{"formula": "wurtzite MgS", "xc": "r2SCAN+rVV10", "electron effective mass [m_e]": 0.28}
{"formula": "trigonal indium oxide In2O3", "sg": "P-3m1", "lab value": "In2O3 (Ia-3): electron mass 0.3 m_e (density-of-states)", "xc": "r2SCAN", "electron effective mass [m_e]": 0.18}
{"formula": "CaMn2Bi2", "sg": "P-3m1", "xc": "r2SCAN+rVV10", "electron effective mass [m_e]": 0.95}
{"formula": "defect chalcopyrite HgGa2S4", "xc": "r2SCAN+rVV10", "electron effective mass [m_e]": 0.22}
{"formula": "Sr4SnS5", "sg": "I4/mmm", "xc": "r2SCAN", "electron effective mass [m_e]": 0.21}
{"formula": "tetragonal Tl2NiSiSe4", "sg": "I4/mcm", "xc": "r2SCAN+rVV10", "electron effective mass [m_e]": 0.40}
{"formula": "lithium niobate-type ZnGeO3", "xc": "r2SCAN", "electron effective mass [m_e]": 0.26}
{"formula": "Ag3CuS2", "sg": "Pmmn", "xc": "r2SCAN", "electron effective mass [m_e]": 0.51}
{"formula": "wurtzite GeSi", "sg": "P63mc", "xc": "r2SCAN+rVV10", "electron effective mass [m_e]": 0.27}
{"formula": "NaZn2ScO4", "sg": "P-3m1", "xc": "r2SCAN", "electron effective mass [m_e]": 0.35}
{"formula": "orthorhombic thallium indium chloride TlIn2Cl3", "sg": "Cmcm", "xc": "r2SCAN", "electron effective mass [m_e]": 0.36}
{"formula": "anti-Ruddlesden–Popper Ba4As2O", "sg": "I4/mmm", "xc": "r2SCAN", "electron effective mass [m_e]": 0.31}
{"formula": "LiSbO3", "sg": "R3c", "xc": "r2SCAN", "electron effective mass [m_e]": 0.48}
{"formula": "tetragonal BeGeN2", "sg": "P-4m2", "xc": "r2SCAN", "electron effective mass [m_e]": 0.41}
{"formula": "monoclinic Sr2GeS4", "sg": "P21/m", "xc": "r2SCAN+rVV10", "electron effective mass [m_e]": 0.99}
{"formula": "rhombohedral ordered Cd0.75Zn0.25GeO3", "sg": "R3", "xc": "r2SCAN", "electron effective mass [m_e]": 0.24}
{"formula": "Ba2Cd(BO3)2", "sg": "C2/m", "xc": "r2SCAN", "electron effective mass [m_e]": 0.48}
{"formula": "Si3AsP2Cl3", "sg": "P31m", "xc": "r2SCAN", "electron effective mass [m_e]": 0.34}
{"formula": "perovskite TlCrO3", "xc": "r2SCAN+U", "electron effective mass [m_e]": 0.37}
{"formula": "3R-ZrCl2", "sg": "R3m", "xc": "r2SCAN", "electron effective mass [m_e]": 0.78}
{"formula": "tetragonal silver copper iodide AgCuI2", "sg": "I-42d", "xc": "r2SCAN+rVV10", "electron effective mass [m_e]": 0.19}
{"formula": "monoclinic BeCN2", "sg": "Cm", "xc": "r2SCAN", "electron effective mass [m_e]": 1.30}
{"formula": "LaMgAsI2", "sg": "P2/m", "xc": "r2SCAN+rVV10", "electron effective mass [m_e]": 0.72}
{"formula": "tetragonal lithium strontium vanadium oxide Li2SrV2O7", "sg": "I4/mmm", "xc": "r2SCAN", "electron effective mass [m_e]": 0.41}
{"formula": "cubic calcium tin sulfide Ca3SnS4", "sg": "Pm-3m", "xc": "r2SCAN", "electron effective mass [m_e]": 0.24}
{"formula": "orthorhombic rubidium potassium phosphide RbKP3", "sg": "Fmmm", "xc": "r2SCAN", "electron effective mass [m_e]": 0.72}
{"formula": "orthorhombic ordered Ga0.2Al0.8SbO4", "sg": "Cmmm", "xc": "r2SCAN", "electron effective mass [m_e]": 0.31}
{"formula": "monoclinic Y4N2S3", "sg": "C2/m", "xc": "r2SCAN+rVV10", "electron effective mass [m_e]": 1.07}
{"formula": "monoclinic Tl2YSbS4", "sg": "P2/c", "xc": "r2SCAN", "electron effective mass [m_e]": 0.48}
{"formula": "trigonal SiPCl", "sg": "P3m1", "xc": "r2SCAN+rVV10", "electron effective mass [m_e]": 0.33}
{"formula": "tetragonal lithium strontium nitride LiSrN", "sg": "P42/mmc", "xc": "r2SCAN+rVV10", "electron effective mass [m_e]": 0.28}
{"formula": "hexagonal GeH", "sg": "P63/mmc", "xc": "r2SCAN", "electron effective mass [m_e]": 0.09}